Computed values

AM05 predicts that ordered Mg0.75Zn0.25Te [P-43m] (+4.5% biaxial strain in the (111) plane) has a mean atomic volume of 34.2 Å^3/atom.

Tersoff (force field) gives zincblende gallium nitride [F-43m] (+3% uniaxial strain along [111]) an E(ε) − E(0) of 10.04 meV atom⁻¹ and a σ_uniaxial (tensile > 0) of 9.471 GPa.

TM predicts that Y3Ir2CuAl3 [P-62m] (on the lattice of Y3Ni2CuAl3) has a calculated bandgap energy of 0.00 eV.

r2SCAN meta-GGA predicts that InGa2Al3As6 [P3m1] (+3% biaxial strain in the (0001) plane) has a mean atomic volume of 24.9 Å^3/atom.

DFT (PBEsol) predicts that TaNb2Ti2N5 [P3m1] (on the lattice of TaNb2V2N5) has a density of states N(E) averaged over approximately EF ± 0.2 eV of 0.456 states/eV per atom.

PET-OMat-S (machine-learned potential) gives AgCuAl2 [I-4m2] (remark: without LO-TO splitting) a highest optical phonon frequency at Γ of 300 cm^-1.

r2SCAN+SOC gives MoIr3 [P63/mmc] an E_f of -0.35 eV/atom.

DFT (PBEsol) predicts that hexagonal MnCoGe [P63/mmc] (-3% uniaxial strain along [11-20]) (remark: without LO-TO splitting) has a highest optical phonon frequency at Γ of 320 cm^-1.

rMS-RPBEl predicts that AgAl4Si [R-3m] has a density of states N(E) averaged over approximately EF ± 0.2 eV of 0.287 states/eV per atom.

r2SCAN+SOC predicts that CoAlGe [P4/nmm] (-1% biaxial strain in the (110) plane) has a density of states N(E) averaged over approximately EF ± 0.2 eV of 0.323 states/eV per atom, a largest local magnetic moment (spin contribution) of 0.647 μB and a max. abs. orbital moment on a single atom of 0.024 μB.

DFT (PBEsol) predicts that Cs2CaMgAs2 [P-4m2] has a mean atomic volume of 32.7 Å^3/atom.

AM05 predicts that LiTiRhPb [F-43m] has an isotropic shear modulus μ (Hill approximation) of 46.68 GPa, an E_VRH of 124.6 GPa, an elastic stiffness coefficient c11 of 170.8 GPa, an elastic stiffness coefficient c12 of 102.3 GPa and an elastic stiffness coefficient c44 of 57.44 GPa.